Calculated properties

Sc-Rh-Zn compound Sc$_2$RhZn [Fm$\bar{3}$m, no. 225], neutral Zn-on-Sc antisite ($\mathrm{Zn_{Sc}}$), 32-atom supercell by r2SCAN+SOC → electronic DOS in a window of about ±0.4 eV centered on the Fermi energy 0.576 states/eV per atom
MnCoPtZn [F-43m], neutral Mn-on-Pt antisite, 32-atom cell by PBEsol → electronic DOS in a window of about ±0.4 eV centered on the Fermi energy 0.734 states/eV per atom, spin polarization ratio near the Fermi energy 21.66 %, M$_{tot}$ per cell 36.97 Bohr magnetons, largest atomic spin magnetic moment 3.128 Bohr magnetons
ZrAg3S4 [P-43m], neutral S vacancy, 32-atom cell by MVS → electronic DOS in a window of about ±0.4 eV centered on the Fermi energy 0.523 states/eV per atom
Zr$_4$PN$_2$ [Cmcm, no. 63], neutral He interstitial ($\mathrm{He_{i}}$), 28-atom supercell by PBEsol → electronic DOS in a window of about ±0.4 eV centered on the Fermi energy 0.431 states/eV per atom
barium aluminum telluride (Ba$_2$AlTe$_4$) [P2$_1$/m, no. 11] by optPBE-vdW (remark: doubtful) → electronic DOS in a window of about ±0.4 eV centered on the Fermi energy 0.044 states/eV per atom
Ru2Cl5I [Amm2] by optB86b-vdW → electronic DOS in a window of about ±0.4 eV centered on the Fermi energy 0.716 states/eV per atom
ZrFeNiSi2 [I-4m2], neutral Ni-on-Zr antisite, 25-atom cell by HSE06 → electronic DOS in a window of about ±0.4 eV centered on the Fermi energy 0.354 states/eV per atom
V6IrAl [Pm-3] by PBEsol → electronic DOS in a window of about ±0.4 eV centered on the Fermi energy 0.974 states/eV per atom